crystal	symmetry	functional	Au–Au nearest-neighbor distance [Å]	nearest-neighbour bond length d(Sc–Rh) [Å]
ScRhAu$_2$	P4/mmm, no. 123	r2SCAN meta-GGA	2.80	2.80